an extra Sb atom in hydrogenated amorphous silicon carbide (SiC:H) with 42% H, charge -1, mean over cells' lowest sites / r²SCAN (remark: this method missed its lab check; the glass is a bond-switching model) / distance from Sb to its nearest atom: 1.89 Å